## EtCpH adsorbed on Ru(10-11), EtCpH: 1-ethylcyclopentadiene
rev-vdW-DF2 results
closest C(ads)–Ru(surf) contact: 2.13 Å
closest H(ads)–Ru(surf) contact: 1.98 Å
length of the longest C-C bond within the adsorbed species: 1.53 Å
adsorbate C–H bond length: 1.15 Å